Simulation summary

Compound & System & Theory & Remark & Quadrupole coupling C_Q of ¹⁷O [MHz] & Field-gradient asymmetry η \\
\hline
low-density a-InGaZnO$_4$ (ρ = 5.53 g/cm³) & O atom (bonded to 1 In, 1 Ga and 1 Zn at 1.83 to 2.10 Å), pristine structure from quench run 6 & r2SCAN & such values missed their lab check; a learned potential made the glass & 5.13 & 0.53 \\